Simulation summary

Compound, System, Method, Remark, Shortest S-Ru distance from the solute [Å], Shortest S-N distance from the solute [Å], Bader charge of the S solute [e], Voronoi volume of the S solute [Å³]
sulfur at the coincidence-lattice interface between Ru(0001) and the N-terminated (0001) face of WC-type TaN, "lowest-energy site, one solute atom per 1.01 nm², 16:13 surface unit cell match, twist angle 13.9°, TaN strain 2.2% and 2.2%", r²SCAN, "an idealized interface, with no sites tried inside the TaN", 2.25, 2.79, -0.44, 13.4